Within a collision-limit estimate on PBE0-D3(BJ), the gas-phase reaction NiCl2(thf) → NiCl2 + THF (thf: tetrahydrofuran) (remark: not checked against measurements) is found to have a maximum possible log10 k∞ at 200 °C, k∞ in s⁻¹ of 6.6, a maximum possible log10 k∞ at 300 °C, k∞ in s⁻¹ of 8.4 and a maximum possible log10 k∞ at 400 °C, k∞ in s⁻¹ of 9.7.
Bi-substituted 3C-SiC (F-43m) at a doping level of 3.0×10²¹ atoms/cm³ (6.25% of Si lattice positions) (regularly spaced neutral dopants, constrained to the pristine r2SCAN cell, no SO coupling) was studied in HSE06 on r2SCAN geometries (remark: not checked against measurements), where its Fermi level position above the CBM (pristine host, same electron density, compensating jellium) equals 1.017 eV.
(0001)-oriented wurtzite AlN between shorted (111)-oriented silver electrodes (film: 8 cation layers, single domain, electrodes: FCC Ag strained to film, interfaces: abrupt, layer numbering: ascending in the direction of P) was studied in r2SCAN+rVV10 (remark: not checked against measurements; the electrode is strained by up to 5.3%; an electrode reconstructed), where its layer-resolved density of states at E<sub>F</sub> for cation layer 1 equals 0.0017 per eV per cation, its layer-resolved density of states at E<sub>F</sub> for cation layer 2 equals 0.00060 per eV per cation, its layer-resolved density of states at E<sub>F</sub> for cation layer 3 equals 6e-05 per eV per cation, its layer-resolved density of states at E<sub>F</sub> for cation layer 4 equals 8.1e-06 per eV per cation, its layer-resolved density of states at E<sub>F</sub> for cation layer 5 equals 5.5e-05 per eV per cation and its layer-resolved density of states at E<sub>F</sub> for cation layer 6 equals 0.00035 per eV per cation.
Within ωB97M-V//ωB97X-D3(BJ), the gas-phase DEA reaction CHF=CF + e⁻ → CHFC + F⁻ (parent molecule: 1,2-difluorovinyl radical) (remark: not checked against measurements) is found to have a minimum energy thermochemically required for the reaction at 0 K of 0.93 eV.
Intact adsorbed SiHMe3 on bare TiN(100) (coverage 0.86 per nm²) was studied in r2SCAN on r2SCAN+rVV10 geometries, where its adsorbate-modified work function equals 2.29 eV.
Within r2SCAN+rVV10, wurtzite-structure AlN containing 33.3 at.% zinc and 16.7 at.% tantalum relative to total cations (cell and ions relaxed to zero stress, single Al<sub>24</sub>Zn<sub>16</sub>Ta<sub>8</sub>N<sub>48</sub> SQS cell) is found to have an ECN of Al of 3.9, an average bond distance of Al to its bonded neighbors of 1.892 Å, an ECN of Ta of 3.9, an average bond distance of Ta to its bonded neighbors of 1.956 Å, an ECN of Zn of 3.8 and an average bond distance of Zn to its bonded neighbors of 2.016 Å.
A Ru self-interstitial in tetragonal Al<sub>3</sub>Ru<sub>2</sub> (I4/mmm, no. 139) was studied in r2SCAN + transition-state theory with r2SCAN vibrations (remark: this method missed its lab check on diffusion in compounds; a lower path may exist; uses lower magnetic states in which it wasn't relaxed), where its log10(D<sub>defect</sub>,c / cm² s⁻¹) at 300 °C equals -5.3.
wurtzite Al<sub>0.75</sub>Sc<sub>0.25</sub>N doped with Mg on 18.8% of cation sites and charge-compensated by vacancies on 6.25% of the N sites (fully relaxed, single Al<sub>27</sub>Sc<sub>12</sub>Mg<sub>9</sub>N<sub>45</sub> SQS, single domain) was studied in r2SCAN+rVV10 (remark: this method missed its lab check; uncertain, as one strain is very soft), where its d<sub>33</sub> equals 368.5 pm/V, its d<sub>31</sub> equals -108.9 pm/V and its d<sub>15</sub> equals -1.7 pm/V.
Within a collision-limit estimate on PBE0-D3(BJ), the gas-phase reaction In(OH)2 → In(OH) + OH (remark: not checked against measurements) is found to have a maximum possible log10 k∞ at 200 °C, k∞ in s⁻¹ of -2.2, a maximum possible log10 k∞ at 300 °C, k∞ in s⁻¹ of 1.1 and a maximum possible log10 k∞ at 400 °C, k∞ in s⁻¹ of 3.4.
the gas-phase reaction InCl2I → InClI + Cl was studied in a collision-limit estimate on ωB97M-V//PBE0-D3(BJ) (remark: not checked against measurements), where its maximum possible log10 k∞ at 200 °C, k∞ in s⁻¹ equals -22.4, its maximum possible log10 k∞ at 300 °C, k∞ in s⁻¹ equals -15.5 and its maximum possible log10 k∞ at 400 °C, k∞ in s⁻¹ equals -10.6.
a (110) superlattice of rutile TiO2 and SiO2 (2 and 2 cation planes in turn, stress-free, space group Pma2, the ideal rutile cell's axes a ≤ b, single domain at 0 K and fixed strain) was studied in DFT-PBEsol (remark: the same calculation in r2SCAN+rVV10 missed its lab check; functionals disagree on whether it's polar; the cell is polar, so this may be a frozen ferroelectric's response; undoped rutile TiO2 comes out much too soft), where its smallest principal component of the static permittivity tensor equals 24.4, its second-largest principal static dielectric constant equals 43.2 and its largest principal static dielectric constant equals 97.6.
Within transition-state theory on RPBE//r2SCAN+rVV10, the etch step (*Si)2(*SiF)SiF + CF2(g) → (*Si)2SiF-CF2-*SiF (CF2 inserting into the Si-Si dimer bond) on (100) silicon with a 2×1 dimer reconstruction and every dimer atom singly F-terminated (lateral cell size: 1.18 nm²) (remark: r2SCAN+rVV10 missed its lab check on barriers; a barrierless path may exist) is found to have a base-10 logarithm of the reaction rate in s⁻¹ per unoccupied site, starting from the gaseous reactant at 1 Torr and 25 °C of -6.9, a base-10 logarithm of the reaction rate in s⁻¹ per unoccupied site, starting from the gaseous reactant at 1 Torr and 250 °C of -3.2 and a base-10 logarithm of the reaction rate in s⁻¹ per unoccupied site, starting from the gaseous reactant at 1 Torr and 600 °C of -1.0.
Within DFT-PBEsol, a perovskite cell of 4 SrTiO<sub>3</sub> units with 3 of its strontium atoms replaced by barium (lowest arrangement found, (001) film at 0% biaxial strain, space group Pm, pseudocubic axes a ≤ b, single domain at 0 K and fixed strain) (remark: the same calculation in r2SCAN+rVV10 missed its lab check; functionals disagree over twofold along one direction; for one orientation of the dopants; the cell is polar, so this may be a frozen ferroelectric's response; omits the quantum motion that keeps real SrTiO3 non-polar) is found to have a smallest principal component of the static permittivity tensor of 46.1, a second-largest principal static dielectric constant of 93.7 and a largest principal static dielectric constant of 97.1.
Within DFT-PBEsol, a 4-atom Mo cluster on Cu(111) (lowest form found, unreacted with the surface) (remark: the same calculation in r2SCAN+rVV10 missed its lab check) is found to have an island binding energy per atom with respect to well-separated adatoms (> 0 if bound) of 2.21 eV, a detachment energy of one atom to an isolated adatom of 2.63 eV, an energy per atom relative to the bulk metal of 2.05 eV, an E<sub>b</sub> = (E<sub>slab</sub> + n E<sub>atom</sub> − E<sub>cluster</sub>/slab)/n of 5.07 eV and an E<sub>frag</sub> (2 + 2 atoms, fragments adsorbed) of 1.94 eV.
the gas-phase dissociation AlMe2(CH2SiMe3) → AlMe2 + CH2SiMe3 was studied in PBE0-D3(BJ)//ωB97X-D3(BJ) (remark: not checked against measurements), where its energy required to break the bond at T = 0 K equals 3.46 eV.
The reaction N-H* + RuCpEt(CO)2 → N-Ru(C5H5)(CO)2* + C2H6 (RuCpEt(CO)2 = dicarbonyl(cyclopentadienyl)(ethyl)ruthenium) on amorphous Si3N4 with 4.3 NH2 and 4.3 NH per nm² (1.16 nm² cell) was studied in rev-vdW-DF2//r2SCAN+rVV10 (remark: not checked against measurements; its edge-sharing tetrahedra may be unusually reactive; one patch of a glass that a learned potential made; the slab has a lower form), where its adsorbed-product state energy with respect to the isolated reactants equals 0.64 eV, its net reaction energy with reactants and products at infinite separation equals 0.92 eV, its reaction energy between isolated reactants and isolated products, surface annealed equals 0.59 eV and its energy cost of desorbing the volatile by-product equals 0.29 eV.